Simulation summary

* monoclinic Ga₂S₃: r2SCAN+rVV10 D_calc 3.65 g/cm^3, energy of cohesion 3.87 eV/atom [experiment: density = 3.7 g/cm³, cohesive energy = 3.92 eV per atom (heats of formation)]
* La3PtI3 (I4132): r2SCAN+rVV10 D_calc 6.56 g/cm^3, energy relative to competing phases -22 meV/atom, energy of cohesion 4.81 eV/atom, DOS at the Fermi level 0.71 per eV per atom
* C36 MgNi₂ (P6₃/mmc): r²SCAN D_calc 6.14 g/cm^3, energy relative to competing phases -66 meV/atom, energy of cohesion 3.84 eV/atom, DOS at the Fermi level 0.75 per eV per atom
* SrAu₂SiSe₄ (C222₁): r2SCAN+rVV10 D_calc 6.80 g/cm^3, energy of cohesion 3.94 eV/atom
* Ni₂VTe₃ (P2₁/m): r2SCAN+rVV10 D_calc 6.95 g/cm^3, energy relative to competing phases 1 meV/atom, energy of cohesion 4.06 eV/atom, DOS at the Fermi level 0.41 per eV per atom
* alpha-As₄S₄: r2SCAN+rVV10 D_calc 3.55 g/cm^3, energy relative to competing phases 24 meV/atom, energy of cohesion 3.21 eV/atom [experiment: density = 3.5 g/cm³ (α, 298 K)]
* TaPd₇ (C2/m): r²SCAN D_calc 12.75 g/cm^3, energy relative to competing phases 25 meV/atom, energy of cohesion 4.90 eV/atom, DOS at the Fermi level 0.54 per eV per atom
* Cd5SeS4 (Cmc21): r²SCAN D_calc 4.90 g/cm^3, energy relative to competing phases 2 meV/atom, energy of cohesion 2.77 eV/atom
* Zn₂Co₃O₈ (P6₃mc): r²SCAN D_calc 5.70 g/cm^3, energy relative to competing phases 47 meV/atom, energy of cohesion 4.36 eV/atom
* Bi₁₆FeSn₁₅O₅₆ (P1̄): r²SCAN D_calc 8.37 g/cm^3
* Ag₂ZnSiTeS₃ (Cm): r2SCAN+rVV10 D_calc 4.95 g/cm^3, energy relative to competing phases 107 meV/atom, energy of cohesion 3.52 eV/atom
* ZrAuAl (Pnma): r²SCAN D_calc 9.44 g/cm^3, energy relative to competing phases 12 meV/atom, energy of cohesion 4.92 eV/atom, DOS at the Fermi level 0.44 per eV per atom
* hexagonal MnPtGa: r²SCAN D_calc 11.73 g/cm^3, energy relative to competing phases -39 meV/atom, energy of cohesion 4.56 eV/atom, DOS at the Fermi level 0.30 per eV per atom
* δ-TiH2 (Fm-3m): r²SCAN D_calc 3.88 g/cm^3, energy of cohesion 3.66 eV/atom, DOS at the Fermi level 0.499 per eV per atom [experiment: density = 3.752 g/cm³ (fcc); TiH2 (phase not stated): cohesive energy = 3.59 eV per atom]
* Nb12GaAl3 (Pmmm): r²SCAN D_calc 7.57 g/cm^3, energy relative to competing phases 37 meV/atom, energy of cohesion 5.89 eV/atom, DOS at the Fermi level 1.43 per eV per atom
* Er₂FeGa₈ (P4/mmm): r²SCAN D_calc 8.13 g/cm^3, energy relative to competing phases 10 meV/atom, DOS at the Fermi level 0.32 per eV per atom
* orthorhombic ZnSb: r2SCAN+rVV10 D_calc 6.46 g/cm^3, energy relative to competing phases -13 meV/atom, energy of cohesion 2.29 eV/atom [experiment: density = 6.33 g/cm³ (orthorhombic, 298 K)]
* Ba₄InI₃ (Pm3̄m): r2SCAN+rVV10 D_calc 5.04 g/cm^3, energy relative to competing phases 24 meV/atom, energy of cohesion 3.34 eV/atom, DOS at the Fermi level 0.61 per eV per atom
* TiCu₃ (Fm3̄m): r2SCAN+rVV10 D_calc 7.94 g/cm^3, energy of cohesion 4.40 eV/atom, DOS at the Fermi level 0.665 per eV per atom
* half-Heusler MgCuSb (F4̄3m): r2SCAN+rVV10 D_calc 5.95 g/cm^3, energy relative to competing phases -56 meV/atom, energy of cohesion 3.24 eV/atom, DOS at the Fermi level 0.11 per eV per atom
* Zr₄GeTe₅ (C2/m): r2SCAN+rVV10 D_calc 6.49 g/cm^3, energy relative to competing phases 68 meV/atom, energy of cohesion 5.04 eV/atom, DOS at the Fermi level 0.48 per eV per atom
* K₂MgO₂ (Ibam): r²SCAN D_calc 2.65 g/cm^3, energy relative to competing phases 11 meV/atom, energy of cohesion 3.71 eV/atom
* FeCo₅Ga₄ (P4/mmm): r²SCAN D_calc 8.98 g/cm^3, energy relative to competing phases 14 meV/atom, energy of cohesion 4.17 eV/atom, DOS at the Fermi level 0.26 per eV per atom
* Pu₂Cu₇ (Cmcm): r²SCAN D_calc 11.28 g/cm^3, energy relative to competing phases 11 meV/atom, energy of cohesion 3.82 eV/atom, DOS at the Fermi level 0.75 per eV per atom